First-principles data

When tetragonal ZrCo2Si2 (I4/mmm) (+1.5% (100) biaxial strain) is calculated with r2SCAN (remark: doubtful), the strain energy is 6.669 meV atom⁻¹.

We ran r2SCAN on bcc columbium (sheared by +1.8% between the [110] and [001] axes) (remark: doubtful: the k-mesh, or the interpolation on it, may be too coarse) and found that its strain energy is 0.203 meV atom⁻¹ and its shear stress σ_s is 0.292 GPa.